First-principles data

TPSS run on ordered HfSnS3.5Se0.5 (P3m1, No. 156), neutral Sn-site vacancy (VSn) (next to 3 S and 3 Se), 36-atom cell, μi = μi(pure element) (remark: doubtful: it includes the strain energy of another functional's geometry) finished: formation enthalpy = 2.68 eV
DFT-HSE06 run on InAl2N3 (Cc, No. 9) finished: shortest interatomic distance = 1.872 Å
PET-OMAD-S (machine-learned potential) run on RbMgSb (P4/nmm), (100) surface, 12.1 Å film finished: surface energy σ = 0.43 J/m^2
DFT-r2SCAN run on NiAs-type titanium(II) selenide (P6_3/mmc, No. 194), Al substitutional on Ti (AlTi), sublattice concentration 1/18 (remark: doubtful: the cells may differ in a second way, such as a distortion that only some of them made, so their differences needn't come from the stated change) finished: energy of substitution = 2.38 eV
PBEsol+D3(BJ) run on SrMgSn (Pnma, No. 62), (001) facet, film thickness 8.7 Å finished: electron affinity = 1.45 eV
PBEsol+D3 run on cadmium metastannate (CdSnO3) (R3c, No. 161), (11-20) facet, film thickness 11.1 Å (remark: doubtful: it includes the strain energy of another functional's geometry) finished: surface energy σ = 1.56 J/m^2
DFT-PBEsol run on CaMg5La2 (I4/mmm, No. 139), (100) facet, film thickness 7.4 Å finished: density of states within about 0.2 eV of the Fermi energy = 1.049 states/eV per atom
DFT-HSE06 run on RuCuSn4 (Fmmm), Pb substituting for Sn, 1 in 16 finished: density of states within about 0.4 eV of the Fermi energy = 0.313 states/eV per atom